## TaRhCu in Ama2
r2SCAN meta-GGA results
elastic constant C<sub>44</sub>: 81.2 GPa
elastic constant C<sub>55</sub>: 87.1 GPa
elastic constant C<sub>66</sub>: 0.2 GPa

## NaGdCu<sub>6</sub>O<sub>8</sub> in Pm-3
r²SCAN+U results
convex hull distance ΔE<sub>hull</sub>: 20 meV/atom
crystallographic density D<sub>x</sub>: 6.68 g/cc

## Fe<sub>5</sub>O<sub>2</sub>F<sub>8</sub> in P2<sub>1</sub>/c
r²SCAN+U results
theoretical E<sub>g</sub> (direct): 1.88 eV

## CrTa<sub>2</sub>O<sub>5</sub>N in P1
r²SCAN+U results
formation energy: -2.62 eV/atom

## AgHg<sub>2</sub>GaSe<sub>4</sub> in I-42m
r²SCAN+rVV10 results
N(E<sub>F</sub>): 0.002 per eV per atom

## Mg<sub>6</sub>Ni<sub>5</sub>Rh in Cmmm
r2SCAN meta-GGA results
avg. Bader vol. (Mg): 5.3 Å^3
avg. Bader vol. (Ni): 21.6 Å^3
avg. Bader vol. (Rh): 26.5 Å^3

## SrFeTeO<sub>6</sub> in C2
r²SCAN+U results
K<sub>0</sub>: 99 GPa

## Cs<sub>2</sub>B<sub>12</sub>Cl<sub>12</sub> (cesium dodecachloro-closo-dodecaborate) in R-3
r2SCAN meta-GGA results
in-plane electron effective mass m*<sub>ab</sub>: 0.97 m_e
electron effective mass along the c axis: 2.1 m_e

## CdSn<sub>2</sub>S<sub>2</sub>Br<sub>2</sub> in C2/m
r²SCAN+rVV10 results
electron m* (∥ b): 0.41 m_e
electron effective mass at 6° from the a axis: 0.48 m_e
electron m* at 6° relative to the a–b plane normal: 0.67 m_e

## CoNi<sub>14</sub>Cu in Amm2
r2SCAN meta-GGA results
plasma frequency: 5.79 eV
root-mean-square Fermi velocity: 3.44 ×10⁵ m/s
λ × ρ<sub>0</sub>: 7.52 ×10⁻¹⁶ Ω m²
lowest Drude plasma frequency: 5.40 eV
maximum plasma frequency: 5.98 eV
best-axis ρλ: 6.82 ×10⁻¹⁶ Ω m²

## InTi<sub>2</sub>F<sub>8</sub> in Immm
r²SCAN+U results
plasma frequency: 1.09 eV
root-mean-square Fermi velocity: 2.17 ×10⁵ m/s
λ × ρ<sub>0</sub>: 90.3 ×10⁻¹⁶ Ω m²
lowest Drude plasma frequency: 0.09 eV
maximum plasma frequency: 1.87 eV
best-axis ρλ: 30.4 ×10⁻¹⁶ Ω m²

## CoIr<sub>5</sub> in P-62m
r2SCAN meta-GGA results
modulus of rigidity: 156 GPa
Young's modulus (Y): 406 GPa
Poisson ratio: 0.30
crystallographic density D<sub>x</sub>: 20.5 g/cc
bulk modulus B: 339 GPa
elastic anisotropy index Aᵁ: 0.17

## Y2ScIn2 in Immm
r2SCAN meta-GGA results
magnetic moment on the yttrium atom: 0.17 μB
magnetic moment on the scandium atom: 0.23 μB
magnetic moment on the indium atom: -0.04 μB

## FeCuAl<sub>2</sub> in Fm-3m
r2SCAN meta-GGA results
mean Bader effective charge Q<sub>B</sub> of Fe: -1.73 e
mean Bader effective charge Q<sub>B</sub> of Cu: -1.39 e
mean Bader effective charge Q<sub>B</sub> of Al: 1.56 e

## FrCdCmSe<sub>3</sub> in Cmcm
r²SCAN+rVV10 results
mean Bader effective charge Q<sub>B</sub> of Fr: 0.82 e
mean Bader effective charge Q<sub>B</sub> of Cd: 0.66 e
average Bader charge of Cm: 1.77 e
mean Bader effective charge Q<sub>B</sub> of Se: -1.08 e

## Fe2NiPt3 in P4/mmm
r2SCAN meta-GGA results
interband contribution to ε<sub>2</sub> at 3 eV: 14
interband contribution to ε<sub>2</sub> at 5 eV: 6.2